DFT results

1. Se_S–V_S complex with the vacancy across the layer in free-standing monolayer 2H-MoS$_2$: rev-vdW-DF2 (remark: a lower bound, as the guest's own compounds aren't counted; not checked against measurements) formation energy when neutral (Mo-rich, with Se from solid Se) 0.64 eV, formation energy when neutral (S-rich, with Se from solid Se) 3.32 eV